| compound | symmetry | system | theory | remark | result |
|---|---|---|---|---|---|
| Ti₂Ir₂CoCuAl₂ | P-4m2, tetragonal | - | PBEsol+DMFT | - | maximum dynamically screened moment of a d shell in the paramagnetic state 0.766 μ_B; largest equal-time local magnetic moment of any d shell 1.559 μ_B |
| FeIr₂Pt | - | slab model of the (100) surface, about 8 Å thick | PBEsol+DMFT | - | maximum dynamically screened moment of a d shell in the paramagnetic state 2.692 μ_B; largest equal-time local magnetic moment of any d shell 2.881 μ_B |
| Nb₃Cd₂ | Fmmm, orthorhombic | - | PBEsol+DMFT | - | maximum dynamically screened moment of a d shell in the paramagnetic state 0.130 μ_B; largest equal-time local magnetic moment of any d shell 1.779 μ_B; quasiparticle mass enhancement factor m*/mb 1.106 |
| InMnTiS₃ | Cmcm, orthorhombic | - | PBEsol+DMFT | not the ground state | maximum dynamically screened moment of a d shell in the paramagnetic state 3.866 μ_B; largest equal-time local magnetic moment of any d shell 3.982 μ_B |
| ScTi₂Zn₆ | P6/mmm, hexagonal | - | PBEsol+DMFT | - | maximum dynamically screened moment of a d shell in the paramagnetic state 0.526 μ_B; largest equal-time local magnetic moment of any d shell 1.818 μ_B; quasiparticle mass enhancement factor m*/mb 1.345 |
| Zr₃Co₂Au | P4/mmm, tetragonal | neutral antisite Zr on the Co sublattice (ZrCo), 24-atom cell | PBEsol+DMFT | - | maximum dynamically screened moment of a d shell in the paramagnetic state 0.450 μ_B; largest equal-time local magnetic moment of any d shell 1.496 μ_B |
| (110)-oriented TaPd surface | P4/nmm, tetragonal | 7.0 Å film | PBEsol+DMFT | - | maximum dynamically screened moment of a d shell in the paramagnetic state 0.011 μ_B; largest equal-time local magnetic moment of any d shell 0.836 μ_B; quasiparticle mass enhancement factor m*/mb 1.009 |
| (110)-oriented Co₂CuAl₃ surface | P4/mmm, tetragonal | 4.0 Å film | PBEsol+DMFT | - | maximum dynamically screened moment of a d shell in the paramagnetic state 0.588 μ_B; largest equal-time local magnetic moment of any d shell 1.433 μ_B; quasiparticle mass enhancement factor m*/mb 1.982 |
| Ti₈Al₂C₃N₃ | P3m1, trigonal | - | PBEsol+DMFT | - | maximum dynamically screened moment of a d shell in the paramagnetic state 0.103 μ_B; largest equal-time local magnetic moment of any d shell 1.553 μ_B |
| KRuTeO₆ | P312, trigonal | - | PBEsol+DMFT | not the ground state | maximum dynamically screened moment of a d shell in the paramagnetic state 2.381 μ_B; largest equal-time local magnetic moment of any d shell 2.698 μ_B |
| Ta2MoGa2 | P4/mbm | - | PBEsol+DMFT | - | maximum dynamically screened moment of a d shell in the paramagnetic state 0.057 μ_B; largest equal-time local magnetic moment of any d shell 1.739 μ_B; quasiparticle mass enhancement factor m*/mb 1.049 |
| Cs₂CaMnF₆ | Fm-3m, cubic | neutral antisite Ca on the Cs sublattice (CaCs), 30-atom cell | PBEsol+DMFT | - | maximum dynamically screened moment of a d shell in the paramagnetic state 4.925 μ_B; largest equal-time local magnetic moment of any d shell 4.932 μ_B |
| CsCl-type iron monosilicide | - | Co incorporated on the Fe sublattice (CoFe), 1 in 16 | PBEsol+DMFT | - | maximum dynamically screened moment of a d shell in the paramagnetic state 0.301 μ_B; largest equal-time local magnetic moment of any d shell 1.565 μ_B |
| Ta₃Rh | Pm-3n, cubic | - | PBEsol+DMFT | - | maximum dynamically screened moment of a d shell in the paramagnetic state 0.025 μ_B; largest equal-time local magnetic moment of any d shell 1.296 μ_B; quasiparticle mass enhancement factor m*/mb 1.024 |
| TiMo₂TaS₈ | P-6m2, hexagonal | - | PBEsol+DMFT | - | maximum dynamically screened moment of a d shell in the paramagnetic state 0.014 μ_B; largest equal-time local magnetic moment of any d shell 1.741 μ_B |
| ferroelectric lithium tantalate | - | Ni incorporated on the Ta sublattice (NiTa), 1 in 8 | PBEsol+DMFT | - | maximum dynamically screened moment of a d shell in the paramagnetic state 0.272 μ_B; largest equal-time local magnetic moment of any d shell 1.274 μ_B |
| Sc₂RuIn | P4/mmm, tetragonal | - | PBEsol+DMFT | - | maximum dynamically screened moment of a d shell in the paramagnetic state 0.023 μ_B; largest equal-time local magnetic moment of any d shell 1.455 μ_B; quasiparticle mass enhancement factor m*/mb 1.033 |
| Fe₂Co₃Pt | P-3m1, trigonal | neutral Co vacancy (VCo) (14-fold site), 36-atom cell | PBEsol+DMFT | - | maximum dynamically screened moment of a d shell in the paramagnetic state 2.608 μ_B; largest equal-time local magnetic moment of any d shell 2.821 μ_B |
| IrRhAl2 | Fm-3m | (110) surface, 4.2 Å film | PBEsol+DMFT | - | maximum dynamically screened moment of a d shell in the paramagnetic state 0.078 μ_B; largest equal-time local magnetic moment of any d shell 1.118 μ_B; quasiparticle mass enhancement factor m*/mb 1.056 |
| (001)-oriented InNiO₃ surface | Pnma, orthorhombic | 7.6 Å film | PBEsol+DMFT | - | maximum dynamically screened moment of a d shell in the paramagnetic state 1.005 μ_B; largest equal-time local magnetic moment of any d shell 1.405 μ_B |
| Ti₄NiCu | P4/mmm, tetragonal | - | PBEsol+DMFT | - | maximum dynamically screened moment of a d shell in the paramagnetic state 0.101 μ_B; largest equal-time local magnetic moment of any d shell 1.674 μ_B; quasiparticle mass enhancement factor m*/mb 1.222 |
| HfTiF6 | Fm-3m | - | PBEsol+DMFT | - | maximum dynamically screened moment of a d shell in the paramagnetic state 1.970 μ_B; largest equal-time local magnetic moment of any d shell 1.999 μ_B |
| Ta3VN4 | P-6m2 | (11-20) surface, 5.8 Å film | PBEsol+DMFT | - | maximum dynamically screened moment of a d shell in the paramagnetic state 0.881 μ_B; largest equal-time local magnetic moment of any d shell 1.906 μ_B; quasiparticle mass enhancement factor m*/mb 1.365 |
| L11 PtCu | - | Mo incorporated on the Cu sublattice (MoCu), 1 in 16 | PBEsol+DMFT | - | maximum dynamically screened moment of a d shell in the paramagnetic state 0.765 μ_B; largest equal-time local magnetic moment of any d shell 1.930 μ_B |
| V2Pd3Au3 | Fmmm | - | PBEsol+DMFT | - | maximum dynamically screened moment of a d shell in the paramagnetic state 2.854 μ_B; largest equal-time local magnetic moment of any d shell 3.108 μ_B |
| LiBa₂RuO₆ | Fm-3m, cubic | Ca incorporated on the Ba sublattice (CaBa), 1 in 8 | PBEsol+DMFT | - | maximum dynamically screened moment of a d shell in the paramagnetic state 0.455 μ_B; largest equal-time local magnetic moment of any d shell 1.744 μ_B |
| CaNi₄Au₈ | C2/m, monoclinic | - | PBEsol+DMFT | - | maximum dynamically screened moment of a d shell in the paramagnetic state 0.297 μ_B; largest equal-time local magnetic moment of any d shell 1.005 μ_B |
| ZrNb₂VN₄ | Pmm2, orthorhombic | - | PBEsol+DMFT | - | maximum dynamically screened moment of a d shell in the paramagnetic state 0.267 μ_B; largest equal-time local magnetic moment of any d shell 1.721 μ_B |
| ThCr2Si2-type TbFe2Ge2 | I4/mmm | (100) surface, 4.0 Å film | PBEsol+DMFT | - | maximum dynamically screened moment of a d shell in the paramagnetic state 1.121 μ_B; largest equal-time local magnetic moment of any d shell 2.026 μ_B; quasiparticle mass enhancement factor m*/mb 2.640 |
| L12 FePd₃ | - | - | PBEsol+DMFT | - | maximum dynamically screened moment of a d shell in the paramagnetic state 3.021 μ_B; largest equal-time local magnetic moment of any d shell 3.125 μ_B |
| MoZn₃ | Pm-3m, cubic | - | PBEsol+DMFT | - | maximum dynamically screened moment of a d shell in the paramagnetic state 0.071 μ_B; largest equal-time local magnetic moment of any d shell 1.653 μ_B; quasiparticle mass enhancement factor m*/mb 1.109 |
| Ti₄CO₅ | C2/m, monoclinic | - | PBEsol+DMFT | - | maximum dynamically screened moment of a d shell in the paramagnetic state 0.122 μ_B; largest equal-time local magnetic moment of any d shell 1.390 μ_B; quasiparticle mass enhancement factor m*/mb 1.182 |